[DFT-PBEsol] isolated Mo atom adsorbed at the B-type ledge of Ti(0001) (triangular microfacet geometry) (remark: the same calculation in r2SCAN+rVV10 missed its lab check on metal adatoms; one such structure, met by chance): E_ads relative to the isolated atom, incorporated or surface-restructured configuration = -7.063 eV
[r²SCAN+rVV10] single Ti adatom on one-layer WS2 (remark: this method missed its lab check on metal adatoms; the program warned about an electronic state; one such structure, met by chance): E_ads relative to the isolated atom, incorporated or surface-restructured configuration = -2.673 eV
[r²SCAN+rVV10] single Zr adatom at an A step (with a square microfacet) of Al(111) (remark: this method missed its lab check on metal adatoms; one such structure, met by chance): E_ads relative to the isolated atom, incorporated or surface-restructured configuration = -6.414 eV
[r²SCAN+rVV10] one Au atom adsorbed on F-covered TiN(111) (1 ML F at the positions of the next N plane) (remark: this method missed its lab check on metal adatoms; an idealized termination; one such structure, met by chance): E_ads relative to the isolated atom, incorporated or surface-restructured configuration = -1.223 eV